First-principles data

Formula & Symmetry & Method & Result \\
\hline
Rb2C2O4 & P21/c & DFT-HSE06 & calculated smallest direct band-gap energy E_g,dir 6.10 eV; calculated band gap with SOC 6.04 eV \\
BaF5Ga & P2_12_12_1 & DFT-HSE06 & calculated smallest direct band-gap energy E_g,dir 8.54 eV; calculated band gap with SOC 8.53 eV \\
Mg4O9W2 & C2/c & DFT-HSE06 & calculated smallest direct band-gap energy E_g,dir 1.68 eV \\
Ce2Cs3LiSe6 & C2/m & DFT-HSE06 & calculated smallest direct band-gap energy E_g,dir 2.08 eV; calculated band gap with SOC 1.92 eV \\
BiBr6CsIn2 & R3 & DFT-HSE06 & calculated smallest direct band-gap energy E_g,dir 2.31 eV; calculated band gap with SOC 1.35 eV; calculated direct gap E_g,dir with spin-orbit coupling included 1.48 eV \\
Ac2InO6Rb3 & C2/m & DFT-HSE06 & calculated smallest direct band-gap energy E_g,dir 3.66 eV; calculated band gap with SOC 3.44 eV; calculated direct gap E_g,dir with spin-orbit coupling included 3.45 eV \\
AsCa3O6 & Cmc2_1 & DFT-HSE06 & calculated smallest direct band-gap energy E_g,dir 2.46 eV \\
Cs2I5OU & I4mm & r2SCAN+U & calculated smallest direct band-gap energy E_g,dir 1.83 eV; calculated band gap with SOC 1.49 eV \\
GaInIrO6 & P-31c & DFT-HSE06 & calculated smallest direct band-gap energy E_g,dir 1.66 eV \\
BaNiO6Te & P312 & GW (G0W0@r2SCAN) & calculated smallest direct band-gap energy E_g,dir 2.83 eV; quasiparticle weight at the valence band maximum 0.69; Z factor at the conduction band edge 0.70; calculated band gap with SOC 2.79 eV; calculated direct gap E_g,dir with spin-orbit coupling included 2.79 eV \\
SrCa3(CO3)4 & R32 & DFT-HSE06 & calculated smallest direct band-gap energy E_g,dir 6.85 eV; calculated band gap with SOC 6.85 eV \\
Cs3TaTe2S2 & Fmm2 & DFT-HSE06 & calculated smallest direct band-gap energy E_g,dir 2.72 eV; calculated band gap with SOC 2.57 eV; calculated direct gap E_g,dir with spin-orbit coupling included 2.63 eV \\
F2OTe & P2_1 & DFT-HSE06 & calculated smallest direct band-gap energy E_g,dir 5.78 eV; calculated band gap with SOC 5.61 eV; calculated direct gap E_g,dir with spin-orbit coupling included 5.63 eV \\
Ce2LiNa3O6 & C2/m & DFT-HSE06 & calculated smallest direct band-gap energy E_g,dir 4.32 eV; calculated band gap with SOC 4.24 eV \\
FeSTe & Pmn2_1 & DFT-HSE06 & calculated smallest direct band-gap energy E_g,dir 1.45 eV; calculated band gap with SOC 1.27 eV; calculated direct gap E_g,dir with spin-orbit coupling included 1.38 eV \\
CoO5Rb6Zn & Cm & DFT-HSE06 & calculated smallest direct band-gap energy E_g,dir 2.51 eV \\
Rb2SiTe3O12 & R-3m & DFT-HSE06 & calculated smallest direct band-gap energy E_g,dir 2.91 eV; calculated band gap with SOC 2.76 eV; calculated direct gap E_g,dir with spin-orbit coupling included 2.92 eV \\
CsLaPo2 & R-3m & DFT-HSE06 & calculated smallest direct band-gap energy E_g,dir 2.50 eV; calculated band gap with SOC 1.12 eV; calculated direct gap E_g,dir with spin-orbit coupling included 1.82 eV \\
Br6H2Mn & C2/c & r2SCAN+U+rVV10 & calculated smallest direct band-gap energy E_g,dir 0.19 eV \\
Li3TiV2O6 & P-1 & DFT-HSE06 & calculated smallest direct band-gap energy E_g,dir 1.04 eV \\
In2PoS4 & I4/m & DFT-HSE06 & calculated smallest direct band-gap energy E_g,dir 2.58 eV; calculated band gap with SOC 2.58 eV; calculated direct gap E_g,dir with spin-orbit coupling included 2.89 eV \\
LiBi2IrO6 & P21/c & DFT-HSE06 & calculated smallest direct band-gap energy E_g,dir 1.46 eV \\
Zn2IBr3 & Pmm2 & DFT-HSE06 & calculated smallest direct band-gap energy E_g,dir 3.29 eV; calculated band gap with SOC 2.96 eV; calculated direct gap E_g,dir with spin-orbit coupling included 3.13 eV \\
KLaS4Si & P2_1 & DFT-HSE06 & calculated smallest direct band-gap energy E_g,dir 3.70 eV; calculated band gap with SOC 3.62 eV \\